Computed values

[r2SCAN] tetragonal Ca4In3Al in P4/mmm, tetragonal: (ρλ)_max (worst transport axis) = 15.8 ×10⁻¹⁶ Ω m²
[r2SCAN] LaAu2As2 in Cmcm: (ρλ)_max (worst transport axis) = 77.4 ×10⁻¹⁶ Ω m²
[r2SCAN] hexagonal Ba5Ga5Si in P-6m2, hexagonal: (ρλ)_max (worst transport axis) = 40.6 ×10⁻¹⁶ Ω m²
[r2SCAN] trigonal Pt3CuAg2 in P-3m1, trigonal: (ρλ)_max (worst transport axis) = 17.6 ×10⁻¹⁶ Ω m²